Simulation summary

HSE06 predicts that orthorhombic AuLa4Pt3 in Pmm2 (remark: doubtful: it includes the strain energy of another functional's geometry) has an E_f of -1.16 eV atom⁻¹. HSE06 predicts that cubic CuInSn in F-43m has a computed band gap Eg of 0.00 eV. MACE-MPA-0 (machine-learned potential) predicts that tetragonal Fe4Ge2IrNi in P-4m2 (remark: doubtful: it relaxed to a cell whose proportions differ from the given one's by over 8%) has an E_f of -0.09 eV atom⁻¹. r²SCAN+D3(BJ) predicts that monoclinic C6H6N2O4S in Cc (applied [001]–[010] shear of +2.25%) (remark: doubtful) has an electron band mass of 5.44 m_e. TPSS gives tetragonal Cu2FeRh in P4/mmm (remark: doubtful: it includes the strain energy of another functional's geometry) an E_f of 0.05 eV atom⁻¹. PBEsol0 gives triclinic C18H16N2O4 in P-1 (-3% biaxial strain in (100), no Poisson relaxation) a computed direct gap Eg,dir of 4.250 eV. HSE06 gives rhombohedral AlO6ScZn3 in R3m (-2.25% biaxial strain in (11-20), no Poisson relaxation) a mean nearest-neighbor separation of 1.915 Å, a shortest O–neighbor distance in the first coordination shell of 1.839 Å and a maximum first-shell O–neighbour separation r_max of 2.110 Å. vdW-DF3-opt1 gives monoclinic PtSeTe in C2/m an E_f of -0.34 eV atom⁻¹. PBEsol gives monoclinic ordered K0.5Rb2.5CuBr2 in C2/m (remark: doubtful) a hole effective mass (harmonic mean over directions) of 1.817 m_e. r2SCAN predicts that orthorhombic Al4CO4 in Cmc21 (applied [010]–[100] shear of +4.5%) has a computed direct gap Eg,dir of 4.411 eV. HSE06 predicts that cubic ordered Ba0.25Ca0.75O in Pm-3m (lattice fixed to that of SrCa3O4) has a computed direct gap Eg,dir of 3.489 eV, a G_Hill of 70.49 GPa, a Young's modulus E in the Hill approximation of 181.5 GPa, an elastic stiffness constant C12 of 78.39 GPa, an elastic stiffness constant C44 of 57.36 GPa and a shear sound speed (polycrystalline) of 3.955 km/s. rev-vdW-DF2 predicts that trigonal Pt2S3Se3Ti in P3m1 ((0001) in-plane biaxial strain of +0.8%) has a density of electronic states g(E) within roughly 0.2 eV on either side of the Fermi level of 0.213 states/eV per atom, a strain energy of 1.171 meV/atom and an average in-plane stress (tensile positive) of 1.171 GPa. PET-OMat-S (machine-learned potential) predicts that tetragonal ordered Cd0.6Hg0.4S0.8Se0.2 in I-4m2 has a minimum optical phonon frequency ω_min at the Γ point (imaginary modes negative) of 20.91 1/cm. evGW0@r²SCAN predicts that orthorhombic ordered ZnS0.25Se0.75 in Pmm2 has a computed band gap Eg of 2.93 eV. AM05 gives monoclinic PdSi4Ti2Zr in Pm (+2.4% biaxial strain in (010), no Poisson relaxation) a density of electronic states g(E) within roughly 0.2 eV on either side of the Fermi level of 0.482 states/eV per atom. r2SCAN predicts that Sr2MgS3 in P-3m1 has a θD from the mean sound velocity of 359.0 K.